First-principles data

compound & symmetry & case & method & remark & result & measured \\
\hline
Ca2C3H3Br4 & P-3 & - & DFT (r2SCAN) & - & mass density 2.89 g/cm³; energy relative to the most stable decomposition products 28 meV atom⁻¹; cohesion energy 4.49 eV atom⁻¹ & - \\
PbSbF7 & P-1 & - & DFT (r2SCAN) & - & bulk modulus K 30 GPa & - \\
strontium zinc manganese fluoride Sr7ZnMn16F48 & P31m & - & hybrid DFT (HSE06) & - & high-frequency relative permittivity 2.08 & - \\
AgC4N3 & Ima2 & - & r2SCAN+D4 & - & mean atomic volume 15.1 Å³ per atom & - \\
Mn7SbO8(AsO4) & Imma & - & r2SCAN+U & the magnetic order is undecided & net magnetic moment μ 0.24 μ_B/atom & - \\
Zr3In & Pm-3n & - & DFT (r2SCAN) & - & net magnetic moment μ 0.00 μ_B/atom & - \\
magnesium cadmium tin telluride Mg27Cd8SnTe36 & P-4m2 & (112) facet & DFT (r2SCAN) & - & specific surface energy 0.46 J m⁻² & - \\
indium chromium oxide InCrO3 & P2_1/c & - & r2SCAN+U & - & enthalpy of formation -2.07 eV atom⁻¹ & - \\
Ti2W3N5 & Ama2 & - & DFT (r2SCAN) & - & net magnetic moment μ 0.00 μ_B/atom & - \\
nickel manganese oxide Ni3MnO5 & C2/m & - & r2SCAN+U & the magnetic order is undecided & net magnetic moment μ 0.33 μ_B/atom & - \\
AlZn2Ag3Li2F12 & I4_1/a & - & DFT (r2SCAN) & - & mass density 4.80 g/cm³; energy relative to the most stable decomposition products 51 meV atom⁻¹; cohesion energy 3.93 eV atom⁻¹ & - \\
molybdenum osmium boride MoOsB2 & Imm2 & - & DFT (PBEsol) & - & elastic shear modulus 203 GPa; modulus of elasticity in tension 506 GPa & - \\
YbB4 & P4/mbm & - & DFT (r2SCAN) & - & bulk modulus K 164 GPa & - \\
Zr-In compound ZrIn26 & I4/mmm & (001) facet & DFT (PBEsol) & - & E_vac − E_F 3.99 eV & - \\
La2O6S & C2/c & - & hybrid DFT (HSE06) & - & high-frequency relative permittivity 3.39; lowest zone-centre optical mode frequency 81 cm⁻¹; ω_max(Γ) with LO–TO splitting 1239 cm⁻¹ & - \\
ordered NiGe0.5Si0.5 & Pmmn & - & DFT (r2SCAN) & - & net magnetic moment μ 0.00 μ_B/atom & - \\
barium iridium antimonide BaIrSb2 & Cmcm & (001) facet & r2SCAN+rVV10 & - & E_vac − E_F 3.68 eV & - \\
magnesium hafnium selenide MgHfSe3 & R-3 & - & r2SCAN+rVV10 & - & net magnetic moment μ 0.00 μ_B/atom & - \\
Nb-Pd-Zn compound Nb6PdZn & Pm-3 & - & r2SCAN+rVV10 & the magnetic order is undecided & net magnetic moment μ 0.13 μ_B/atom & - \\
Nb-Tc-Os-Al compound NbTcOsAl & F-43m & (110) facet & DFT (r2SCAN) & - & E_vac − E_F 4.66 eV & - \\
Ba6Ca6MgC13O39 & R3 & - & DFT (r2SCAN) & - & net magnetic moment μ 0.00 μ_B/atom & - \\
Rb2TeCl2F4 & P-1 & - & DFT (r2SCAN) & - & calculated band gap 4.44 eV & - \\
calcite-type InBO3 & R-3c & - & HISS & - & calculated bandgap energy E_g from HISS 5.81 eV; offset of the lowest direct gap above the band gap calculated with HISS 0.54 eV & band gap 5.3 eV (calcite type, powder) \\
Y3Ir4Pb2 & I4/mmm & - & DFT (r2SCAN) & - & mass density 12.49 g/cm³; energy relative to the most stable decomposition products 258 meV atom⁻¹; cohesion energy 5.66 eV atom⁻¹; density of states at the Fermi level 0.52 per eV per atom & - \\